crystal & method & remark & Δ‡H (one step, 298 K, from separated reactants) [kJ mol⁻¹] \\
\hline
gas-phase reaction WMe6 + NH3 → WMe5(NH2) + CH4 & CCSD(T)//PBE0-D3(BJ) & not checked against measurements; the barrier from the reactants' complex may be much higher & 59.6 \\